Computed values

3C-SiC (F-43m), Ge–vacancy complex (Ge_Si–V_Si), minimum-energy geometry along the jump path by HSE06 (remark: a rival form or path lies close; not checked against measurements) → lowest principal value of the defect elastic dipole, q = -1, Fermi energy at the valence-band maximum (expansion positive) 7.9 eV, second-largest principal value of the elastic dipole tensor P_ij at q = -1 with the Fermi level at the valence band edge (positive sign for expansion) 8.0 eV, elastic dipole tensor, max. principal value (q = -1, E_F at VBM, > 0 for expansion) 8.0 eV
α-Al2O3 (R-3c), Ca on Al's site next to a vacancy of O, in its lowest form at each charge by HSE06 (remark: the supercell may bias an open shell's anisotropy; not checked against measurements) → lowest eigenvalue of the elastic dipole tensor in charge state 0 (positive for lattice expansion) 9.3 eV, intermediate eigenvalue of the elastic dipole tensor in charge state 0 (positive for lattice expansion) 15.0 eV, maximum eigenvalue of the elastic dipole tensor P_ij for q = 0 (positive = expansive) 19.0 eV
zincblende GaAs (F-43m), As–Mg complex (As_Ga–Mg_Ga), lowest-energy structure taken separately for each charge by DD-r2SCAN → lowest eigenvalue of the elastic dipole tensor in charge state 0 (positive for lattice expansion) 4.9 eV, intermediate eigenvalue of the elastic dipole tensor in charge state 0 (positive for lattice expansion) 7.2 eV, maximum eigenvalue of the elastic dipole tensor P_ij for q = 0 (positive = expansive) 8.0 eV
beta-Ga2O3 (C2/m), substitutional vanadium impurity at the Ga site, lowest-energy structure taken separately for each charge by HSE06 (remark: the supercell may bias an open shell's anisotropy; not checked against measurements) → lowest eigenvalue of the elastic dipole tensor in charge state 0 (positive for lattice expansion) 1.3 eV, intermediate eigenvalue of the elastic dipole tensor in charge state 0 (positive for lattice expansion) 1.9 eV, maximum eigenvalue of the elastic dipole tensor P_ij for q = 0 (positive = expansive) 2.2 eV
sinoite (Si2N2O), Zn interstitial (Zn_i), minimum-energy geometry along the jump path by HSE06 (remark: not checked against measurements) → lowest principal value of the defect elastic dipole, q = +2, Fermi energy at the valence-band maximum (expansion positive) -13.5 eV, second-largest principal value of the elastic dipole tensor P_ij at q = +2 with the Fermi level at the valence band edge (positive sign for expansion) -12.6 eV, elastic dipole tensor, max. principal value (q = +2, E_F at VBM, > 0 for expansion) -10.6 eV
cubic Y2O3 (Ia-3), Ca on Y's site next to N on O's site, in its lowest form at each charge by DD-r2SCAN (remark: the supercell may bias an open shell's anisotropy; not checked against measurements) → lowest principal value of the defect elastic dipole, q = +2, Fermi energy at the valence-band maximum (expansion positive) 3.1 eV, second-largest principal value of the elastic dipole tensor P_ij at q = +2 with the Fermi level at the valence band edge (positive sign for expansion) 9.6 eV, elastic dipole tensor, max. principal value (q = +2, E_F at VBM, > 0 for expansion) 11.8 eV
MgO (Fm-3m), Au interstitial (Au_i), minimum-energy geometry along the jump path by PBEsol (remark: not checked against measurements) → lowest principal value of the defect elastic dipole, q = +1, Fermi energy at the valence-band maximum (expansion positive) 24.7 eV, second-largest principal value of the elastic dipole tensor P_ij at q = +1 with the Fermi level at the valence band edge (positive sign for expansion) 36.1 eV, elastic dipole tensor, max. principal value (q = +1, E_F at VBM, > 0 for expansion) 43.1 eV
B4 ZnO, substitutional vanadium impurity at the Zn site, lowest-energy structure taken separately for each charge by DD-r2SCAN (remark: not checked against measurements) → lowest principal value of the defect elastic dipole, q = +2, Fermi energy at the valence-band maximum (expansion positive) 4.2 eV, second-largest principal value of the elastic dipole tensor P_ij at q = +2 with the Fermi level at the valence band edge (positive sign for expansion) 6.8 eV, elastic dipole tensor, max. principal value (q = +2, E_F at VBM, > 0 for expansion) 7.6 eV
wurtzite AlN (P6_3mc), Ca–Li complex (Ca_Al–Li_Al), lowest-energy structure taken separately for each charge by HSE06 (remark: the pair may not be bound; not checked against measurements) → lowest principal value of the defect elastic dipole, q = -3, Fermi energy at the valence-band maximum (expansion positive) -3.1 eV, second-largest principal value of the elastic dipole tensor P_ij at q = -3 with the Fermi level at the valence band edge (positive sign for expansion) 36.3 eV, elastic dipole tensor, max. principal value (q = -3, E_F at VBM, > 0 for expansion) 36.4 eV
diamond cubic Si, In–Cr complex (In_Si–Cr_i), lowest-energy structure taken separately for each charge by r2SCAN → lowest principal value of the defect elastic dipole, q = +1, Fermi energy at the valence-band maximum (expansion positive) 6.7 eV, second-largest principal value of the elastic dipole tensor P_ij at q = +1 with the Fermi level at the valence band edge (positive sign for expansion) 10.2 eV, elastic dipole tensor, max. principal value (q = +1, E_F at VBM, > 0 for expansion) 15.0 eV
rhombohedral LaAlO3 (R-3c), Hf on Al's site next to N on O's site, in its lowest form at each charge by DD-r2SCAN (remark: rough, as the host's stress is far from linear; not checked against measurements) → lowest eigenvalue of the elastic dipole tensor in charge state 0 (positive for lattice expansion) 20.8 eV, intermediate eigenvalue of the elastic dipole tensor in charge state 0 (positive for lattice expansion) 21.6 eV, maximum eigenvalue of the elastic dipole tensor P_ij for q = 0 (positive = expansive) 29.3 eV
m-HfO2, Si–Ti complex (Si_Hf–Ti_Hf), lowest-energy structure taken separately for each charge by r2SCAN (remark: the supercell may bias an open shell's anisotropy; not checked against measurements) → lowest principal value of the defect elastic dipole, q = -1, Fermi energy at the valence-band maximum (expansion positive) -9.5 eV, second-largest principal value of the elastic dipole tensor P_ij at q = -1 with the Fermi level at the valence band edge (positive sign for expansion) -1.6 eV, elastic dipole tensor, max. principal value (q = -1, E_F at VBM, > 0 for expansion) 5.8 eV